Computed values

r2SCAN ΔSCF predicts that Mg on Hf's site next to Si on Hf's site in monoclinic HfO2 (P21/c) (charge -2, atom: Mg with 6 O at 1.98 to 2.19 Å, part of the defect) (remark: such values missed their lab check, which had only other elements; the frozen core may make Mg's shifts 10 to 20% too large) has a Mg 2p XPS chemical shift vs. Mg on the Hf site (q = -2) of -0.17 eV, an initial-state Mg 2p binding-energy shift with respect to the Mg_Hf defect with charge -2 of -0.14 eV and a final-state contribution to the Mg 2p core-level shift relative to Mg on the Hf site in charge state -2 of -0.03 eV.